Calculated properties

We ran TASK on ordered Ba0.5Sr0.5O2 (space group C2/m, no. 12) (remark: doubtful) and found that its conduction-band effective mass is 0.73 m_0. We ran vdW-DF-C09 on CrAgCuO4 (space group I-4, no. 82) and found that its conduction-band effective mass is 0.75 m_0.